DFT results

monoclinic Ag2Pd3Ca4 in No. 12 by DFT (r2SCAN) → reflectance at 450 nm 42 %, reflectance at 550 nm 56 %, reflectance at 633 nm 61 %, reflectance at 650 nm 61 %
Pd2CuAu in P4/mmm by DFT (r2SCAN) → reflectance at 450 nm 53 %, reflectance at 550 nm 59 %, reflectance at 633 nm 64 %, reflectance at 650 nm 65 %
FeB-type manganese monoboride in No. 62 by DFT (r2SCAN) → reflectance at 450 nm 52 %, reflectance at 550 nm 58 %, reflectance at 633 nm 59 %, reflectance at 650 nm 59 %
tetragonal Zn3Pd in No. 139 by DFT (r2SCAN) → reflectance at 450 nm 56 %, reflectance at 550 nm 59 %, reflectance at 633 nm 60 %, reflectance at 650 nm 64 %
RuB in Immm by DFT (r2SCAN) → reflectance at 450 nm 39 %, reflectance at 550 nm 37 %, reflectance at 633 nm 41 %, reflectance at 650 nm 42 %
monoclinic PtNi2Co2 in No. 12 by DFT (r2SCAN) → reflectance at 450 nm 65 %, reflectance at 550 nm 66 %, reflectance at 633 nm 67 %, reflectance at 650 nm 66 %
orthorhombic Sc3La in No. 44 by DFT (r2SCAN) → reflectance at 450 nm 62 %, reflectance at 550 nm 63 %, reflectance at 633 nm 62 %, reflectance at 650 nm 62 %
tetragonal Ru2SrGe2 in No. 139 by DFT (r2SCAN) → reflectance at 450 nm 40 %, reflectance at 550 nm 41 %, reflectance at 633 nm 40 %, reflectance at 650 nm 41 %
hexagonal Ir3Ni2Ca in No. 191 by DFT (r2SCAN) → reflectance at 450 nm 69 %, reflectance at 550 nm 66 %, reflectance at 633 nm 65 %, reflectance at 650 nm 66 %
tetragonal Hf2CN in No. 123 by DFT (r2SCAN) → reflectance at 450 nm 20 %, reflectance at 550 nm 34 %, reflectance at 633 nm 59 %, reflectance at 650 nm 64 %
hexagonal Ga3RhSc3Si2 in No. 189 by DFT (r2SCAN) → reflectance at 450 nm 55 %, reflectance at 550 nm 47 %, reflectance at 633 nm 50 %, reflectance at 650 nm 50 %
orthorhombic In4Au3Ca2 in No. 62 by DFT (r2SCAN) → reflectance at 450 nm 63 %, reflectance at 550 nm 60 %, reflectance at 633 nm 60 %, reflectance at 650 nm 60 %
orthorhombic AuCu3Sr4 in No. 25 by DFT (r2SCAN) → reflectance at 450 nm 48 %, reflectance at 550 nm 61 %, reflectance at 633 nm 60 %, reflectance at 650 nm 59 %
orthorhombic Rh2PdCdO6 in No. 65 by DFT (r2SCAN) → reflectance at 450 nm 33 %, reflectance at 550 nm 33 %, reflectance at 633 nm 26 %, reflectance at 650 nm 25 %
tetragonal Mg2Sr2Ba in No. 127 by DFT (r2SCAN) → reflectance at 450 nm 50 %, reflectance at 550 nm 52 %, reflectance at 633 nm 57 %, reflectance at 650 nm 57 %
monoclinic GaSc2Ge in No. 11 by DFT (r2SCAN) → reflectance at 450 nm 44 %, reflectance at 550 nm 46 %, reflectance at 633 nm 40 %, reflectance at 650 nm 39 %
tetragonal Sn6InMg in No. 123 by DFT (r2SCAN) → reflectance at 450 nm 86 %, reflectance at 550 nm 86 %, reflectance at 633 nm 86 %, reflectance at 650 nm 86 %
orthorhombic In2PtY5 in No. 55 by DFT (r2SCAN) → reflectance at 450 nm 41 %, reflectance at 550 nm 52 %, reflectance at 633 nm 57 %, reflectance at 650 nm 57 %
tetragonal Ga2Pd2Ca in No. 139 by DFT (r2SCAN) → reflectance at 450 nm 54 %, reflectance at 550 nm 70 %, reflectance at 633 nm 73 %, reflectance at 650 nm 74 %
Pr2WC2 in P42/mnm by DFT (r2SCAN) → reflectance at 450 nm 42 %, reflectance at 550 nm 45 %, reflectance at 633 nm 48 %, reflectance at 650 nm 49 %
Cu6Au2Ge in P2/m by DFT (r2SCAN) → reflectance at 450 nm 61 %, reflectance at 550 nm 69 %, reflectance at 633 nm 72 %, reflectance at 650 nm 73 %
tetragonal Zn3Au4Cu in No. 139 by DFT (r2SCAN) → reflectance at 450 nm 54 %, reflectance at 550 nm 69 %, reflectance at 633 nm 87 %, reflectance at 650 nm 89 %
TaNbZn4 in F-43m by DFT (r2SCAN) → reflectance at 450 nm 46 %, reflectance at 550 nm 50 %, reflectance at 633 nm 52 %, reflectance at 650 nm 52 %
monoclinic PdNi4N in No. 15 by DFT (r2SCAN) → reflectance at 450 nm 54 %, reflectance at 550 nm 57 %, reflectance at 633 nm 60 %, reflectance at 650 nm 60 %